First-principles data

DFT-r2SCAN run on CoPd₆Cu₅ intermetallic (Immm) finished: Bader partial charge averaged over Co sites = 0.57 e, Bader partial charge averaged over Pd sites = -0.29 e, Bader partial charge averaged over Cu sites = 0.24 e
DFT-r2SCAN run on Hf4Zr2Ga3N3 (C2/c) finished: Bader partial charge averaged over Hf sites = 1.57 e, Bader partial charge averaged over Zr sites = 1.53 e, Bader partial charge averaged over Ga sites = -1.13 e, Bader partial charge averaged over N sites = -1.99 e
DFT-r2SCAN run on CuZrTiSe4 (Imma) finished: Bader partial charge averaged over Cu sites = 0.48 e, Bader partial charge averaged over Zr sites = 1.99 e, Bader partial charge averaged over Ti sites = 1.63 e, Bader partial charge averaged over Se sites = -1.03 e
DFT-r2SCAN run on SrIrO3 (Cmcm) finished: Bader partial charge averaged over Sr sites = 1.60 e, Bader partial charge averaged over Ir sites = 1.68 e, Bader partial charge averaged over O sites = -1.09 e
r²SCAN+rVV10 run on C17H10BrNO4 (P21) finished: Bader partial charge averaged over C sites = 0.12 e, Bader partial charge averaged over H sites = 0.10 e, Bader partial charge averaged over O sites = -0.83 e, Bader partial charge averaged over N sites = 0.45 e, Bader partial charge averaged over Br sites = -0.09 e
r²SCAN+U run on potassium iron molybdenum oxide KFeMo₂O₈ (C2/c) finished: Bader partial charge averaged over K sites = 0.89 e, Bader partial charge averaged over Fe sites = 2.06 e, Bader partial charge averaged over Mo sites = 2.78 e, Bader partial charge averaged over O sites = -1.06 e
DFT-r2SCAN run on cerium cobalt silicide Ce₂Co₃Si₅ (Ibam) finished: Bader partial charge averaged over Ce sites = 1.47 e, Bader partial charge averaged over Co sites = -0.70 e, Bader partial charge averaged over Si sites = -0.17 e
DFT-r2SCAN run on Ag2 S1 Te1 (P2₁) finished: Bader partial charge averaged over Ag sites = 0.25 e, Bader partial charge averaged over Te sites = 0.14 e, Bader partial charge averaged over S sites = -0.64 e